First-principles data

Compound	Space group	Functional	Result
Ge2 Sb2 Sn1 Te6	R3m, no. 160	DFT (LDA)	electronic density of states near the Fermi level (within about 0.4 eV) 0.265 states/eV per atom
Mo1 Pd3 Se8	R-3, no. 148	DFT-PBEsol	electronic density of states near the Fermi level (within about 0.4 eV) 0.580 states/eV per atom; Hill shear modulus 39.64 GPa; E_VRH 106.1 GPa; largest normal-mode wavenumber at the simulation cell's Brillouin-zone center 242.7 cm-1; E_mix (ref. PdSe2 and MoSe2, both Pbca) -60.26 meV atom⁻¹; Poisson's ratio (Voigt–Reuss–Hill average) 0.338
C1 Se1 Ta2 Te1	Cm, no. 8	DFT (LDA)	electronic density of states near the Fermi level (within about 0.4 eV) 0.210 states/eV per atom
Ir3Ru	Imm2	DFT-PBEsol	electronic density of states near the Fermi level (within about 0.4 eV) 1.073 states/eV per atom; largest normal-mode wavenumber at the simulation cell's Brillouin-zone center 228.3 cm-1; mixing enthalpy (reference states: Ru and Ir, both in space group P63/mmc) -49.78 meV atom⁻¹